Simulation summary

According to r²SCAN, trigonal ordered Ge₀.₁₂₅Si₀.₈₇₅C [P-3m1] has a net magnetization of 0.00 μ_B/atom.
According to r²SCAN, tetragonal BeAl₂C₂ [I-42d] has a net magnetization of 0.00 μ_B/atom.